DFT results

crystal  case  method  Cl-Si separation at the saddle point (bond formed in the reaction) [Å]  Sn-F separation at the saddle point (bond formed in the reaction) [Å]  interatomic Sn-Cl distance in the activated complex (bond cleaved by the reaction) [Å]  interatomic F-Si distance in the activated complex (bond cleaved by the reaction) [Å]  lower bound on the magnitude of the transition-state imaginary frequency [cm^-1]
α-cristobalite SiO2(101) with 4.9 F per nm²  ligand transfer F* + SnCl2 → Cl* + SnFCl, which hands Cl to a top Si atom (originally bonded to 3 O and 1 F), 1.63 nm² cell  r2SCAN+rVV10  2.12  2.04  2.80  2.23  102